DFT results

1. individual Au atom on the (100) surface of Cu: DFT (PBEsol) (remark: the same calculation in r2SCAN+rVV10 missed its lab check on metal adatoms) adsorption energy from the free atom (negative if bound) -3.650 eV
2. individual Ag adatom on the (2×1) reconstruction of Si(100) with all dimer atoms singly Cl-terminated: rev-vdW-DF2 (remark: the same calculation in r2SCAN+rVV10 missed its lab check on metal adatoms) adsorption energy from the free atom (negative if bound) -1.167 eV
3. single W adatom on monolayer WS2: rev-vdW-DF2 (remark: the same calculation in r2SCAN+rVV10 missed its lab check on metal adatoms; the adatom is metastable, as it's lower once it enters or rearranges the surface) adsorption energy from the free atom (negative if bound) -1.633 eV
4. single Rh adatom on bare CoSi2(111), ending in a Si-Co-Si trilayer: RPBE (remark: the same calculation in r2SCAN+rVV10 missed its lab check on metal adatoms) adsorption energy from the free atom (negative if bound) -5.846 eV